Within rev-vdW-DF2, Al(N(CH3)2)2(acac) adsorbed on Al/Sc-terminated Al3Sc(111) (acac: acetylacetonate) is found to have a d_max(Al-O) within the adsorbate of 1.83 Å, a d_max(C-O) within the adsorbate of 1.46 Å, a d_max(Al-N) within the adsorbate of 1.89 Å and a d_max(C-N) within the adsorbate of 1.49 Å.

Within rev-vdW-DF2, Al(acac)(CH3)2* on Ru(0001) (acac: acetylacetonate) (remark: a pose with a barely broken bond is lower; some starts fell apart, so it may be short-lived) is found to have a d_max(Al-O) within the adsorbate of 1.84 Å and a d_max(C-O) within the adsorbate of 1.44 Å.